DFT results

compound  symmetry  system  method  remark  result
Zr2S  #194  under an applied pressure of 5 GPa  GFN1-xTB (tight binding)  -  DOS near EF (about ±0.2 eV) 3.365 states/eV per atom
K2LiGaF6  #225  under an applied pressure of 7.5 GPa  PBEsol  doubtful  hole effective mass (harmonic mean over directions) 2.286 m_e
C16H12Te2  #14  -  r2SCAN+rVV10  doubtful  effective mass of electrons 7.24 m_e
C28H12F4N4O2S2  #2  under an applied pressure of 4 GPa  rVV10  doubtful: the cell isn't fully relaxed  effective mass of electrons 1.29 m_e
Ga2Bi2Se5  #164  -  r2SCAN+rVV10  -  lattice constant a 4.048 Å; c lattice constant 15.95 Å; calculated density 6.986 g cm⁻³; mean nearest-neighbour distance 2.792 Å
Sc4Ag2NiAl  #166  -  PBEsol  -  bulk modulus B 95 GPa
Xe (xenon)  #194  under an applied pressure of 1.5 GPa  BEEF-vdW  -  Voigt–Reuss–Hill shear modulus 3.57 GPa; VRH-averaged elastic modulus E 9.52 GPa; elastic stiffness coefficient c11 14.64 GPa; elastic stiffness coefficient c12 8.06 GPa; elastic stiffness coefficient c13 5.65 GPa
TlPbSbBr6  #149  -  LDA  doubtful: it includes the strain energy of another functional's geometry  heat of formation -1.0 eV per atom